{"compound": "Zr4CoPd", "space_group": "P4/mmm", "system": "on the lattice of Ti4CoPd", "method": "PBEsol", "density of states within about 0.2 eV of the Fermi energy [states/eV per atom]": 0.782}
{"compound": "SrNiSO6", "space_group": "P312", "method": "PBEsol", "remark": "doubtful", "direction-averaged optical dielectric constant": 6.574, "long-wavelength refractive index n_∞ averaged over polarisation directions": 2.564}
{"compound": "cubic HfCo2In", "space_group": "Fm-3m", "method": "PBEsol", "remark": "without LO-TO splitting", "highest optical phonon frequency at Γ [1/cm]": 212}
{"compound": "tetragonal IrCu2Zn", "space_group": "I4/mmm", "system": "with the lattice vectors of IrRh2Zn", "method": "r2SCAN", "density of states within about 0.2 eV of the Fermi energy [states/eV per atom]": 0.587, "avg. Fermi velocity v_F [10⁵ m/s]": 4.158, "direction-averaged Drude plasma frequency [eV]": 4.710, "Drude ħω_p (ab-plane component) [eV]": 4.799, "Drude plasma energy ħω_p along the c axis [eV]": 4.528, "ρ × λ (directional average) [10⁻¹⁶ Ω m²]": 11.27}